Crystal  Symmetry  Case  experiment  Method  Remark  Result
InGaNAs  P3m1  -  -  PET-OMat-S (machine-learned potential)  -  formation enthalpy 0.05 eV/atom
ordered GaSe0.5S0.5  R3m  -  -  PBE+D3(BJ)  -  formation enthalpy -0.63 eV/atom
AuCuSn2 intermetallic  P-3m1  +1.5% uniaxial strain along [0001]  -  optB88-vdW  -  DOS near EF (about ±0.2 eV) 0.346 states/eV per atom; Fermi-surface average of vF 11.03 10⁵ m/s; stress along the uniaxial loading direction (positive for tension) 1.359 GPa
ordered Cd0.5Zn0.5Se  Cm  -  -  DFT-LDA  -  electron band mass 0.06 m₀
Hf4CN2  I-4m2  -2.25% uniaxial strain along [110], other dimensions held  -  WC  -  DOS near EF (about ±0.2 eV) 0.547 states/eV per atom
SrMnF4 (strontium manganese fluoride)  I4/mcm  -  -  PBEsol+U  -  theoretical bandgap 3.30 eV
ordered W0.5Mo0.5SiC2  P3m1  -1% biaxial strain in the (0001) plane  -  DFT-LDA  -  DOS near EF (about ±0.2 eV) 0.405 states/eV per atom
tungsten(IV) sulfide  P6_3/mmc  on the lattice of WSe2  WS2 (P63/mmc): Young's modulus 302.4 GPa (monolayer)  rev-vdW-DF2  -  Voigt–Reuss–Hill shear modulus 25.11 GPa; E_VRH 57.23 GPa; elastic tensor component C11 170.0 GPa; elastic tensor component C12 37.02 GPa; elastic tensor component C13 -3.78 GPa
scandium orthoaluminate  C2/m  -  -  DFT (PBEsol)  -  average distance from the Al site to its 4 nearest neighbors 1.787 Å
NaIn intermetallic  Fd-3m  -  -  MACE-MPA-0 (machine-learned potential)  -  formation enthalpy -0.15 eV/atom
Ni2Sc2N3Cl3  P-6m2  -  -  DFT (r2SCAN)  doubtful  DOS near EF (about ±0.2 eV) 0.213 states/eV per atom; spin polarisation in the vicinity of the Fermi level -10.46 %
Cu5As (copper arsenide)  R32  -  -  DFT (PBEsol)  -  V/N 12.3 A^3/atom
GaC6  P6/mmm  -  -  DFT (PBE)  -  volumetric mass density 2.322 g/cm3; average nearest-neighbour interatomic distance 1.722 Å; cell parameter a 4.270 Å; lattice constant c 6.422 Å; average distance from the Ga site to its 18 nearest neighbors 3.765 Å
η2-AlCu  C2/m  +4.5% uniaxial strain along [001], other dimensions held  -  MACE-MPA-0 (machine-learned potential)  -  strain energy per atom 13.98 meV per atom; stress along the uniaxial loading direction (positive for tension) 6.604 GPa
ScBN2  P4/mmm  -  -  DFT (PBE)  -  V/N 9.3 A^3/atom
CaPd5 intermetallic  P6/mmm  -  -  DFT (PBEsol)  -  B0 138 GPa